Simulation summary

- InY3Te6 [Cmc21], temperature: 900, bands: hse06, carriers: holes, doping: 19: phonons at Γ and the response to a field (r2SCAN) low-frequency dielectric constant used as input to AMSET 15.1, effective PO phonon energy ħω_PO 21 meV
- Sr2HgSn [Fm-3m], temperature: 600, bands: hse06, carriers: electrons, doping: 19: phonons at Γ and the response to a field (r2SCAN) low-frequency dielectric constant used as input to AMSET 72.1, effective PO phonon energy ħω_PO 11 meV